Computed values

## PdGa7 [Fm-3m]
PET-OMAD-S (machine-learned potential) results
remark: without LO-TO splitting
highest Γ-point phonon frequency: 174 cm⁻¹

## LaSc2Ga3 [P4/mmm], +1.6% biaxial strain in the (001) plane, other dimensions held
PBEsol results
remark: without LO-TO splitting
highest Γ-point phonon frequency: 219 cm⁻¹

## Mo2CSi [P63/mmc]
r2SCAN results
remark: without LO-TO splitting
highest Γ-point phonon frequency: 588 cm⁻¹

## ZrAuAl [P63/mmc]
r2SCAN results
remark: without LO-TO splitting
highest Γ-point phonon frequency: 331 cm⁻¹